transition-state theory on rev-vdW-DF2//r2SCAN+rVV10 predicts that the reaction O-H* + Hf(NEtMe)4 → O-Hf(NEtMe)3* + HNEtMe (Hf(NEtMe)4 = tetrakis(ethylmethylamido)hafnium) at a full inhibitor layer of ethanol (bound by EtOH + OH* → C2H5O* + H2O; 5.9 per nm²) on amorphous HfO2 with 6.7 OH per 100 Å² of surface (in-plane cell area 1.19 nm², pressure of the gas 10 Pa) (remark: not checked against measurements; a lower path may exist; crowded by its periodic images; from a constrained structure, not a true saddle; one patch of a glass that a learned potential made; with estimated vibrations) has a log k (base 10, k in s⁻¹) for the surface reaction from the adsorbed state at 250 °C of -44.2.
transition-state theory on rev-vdW-DF2//r2SCAN+rVV10 gives the reaction Ru(PhEt)(Et-chd) → RuC16H22(H)* (in which its Ru-C bond parts, with what it took from the surface in brackets; Ru(PhEt)(Et-chd) = (1-ethyl-1,4-cyclohexadiene)(ethylbenzene)ruthenium) on alpha-cristobalite SiO2(101) with 4.9 surface Si-H sites/nm² (in-plane cell area 1.63 nm², pressure of the gas 10 Pa) (remark: this method missed its lab check on sticking probabilities; a lower path may exist; with estimated vibrations) a log k (base 10, k in s⁻¹) for the surface reaction from the adsorbed state at 250 °C of -2.0.